Calculated properties

NaLiGeTeO6 [R3], biaxially strained by -2% in the (0001) plane by HSE06 hybrid DFT -> strain normal to the (0001) plane 0.928 %
NaBaVF6 [P312], +1% biaxial strain in the (0001) plane by HSE06 hybrid DFT -> strain normal to the (0001) plane -1.198 %